Formula & Space group & Method & Result \\
\hline
NaCuGe₂Te₃ & No. 186 & HSEsol & computed direct band gap 1.27 eV; computed Eg^SOC 0.95 eV; crystallographic density Dx 5.76 g/cm3; signed distance to the hull of all other phases (positive above) 65 meV/atom \\
Cs₂HgGeSe₄ & No. 15 & HSE06 hybrid DFT & computed direct band gap 1.80 eV \\
Si₃P₄ & No. 12 & HSE06 hybrid DFT & computed direct band gap 1.36 eV \\
Ge3TeSe2 & P3m1 & HSE06 hybrid DFT & computed direct band gap 0.83 eV \\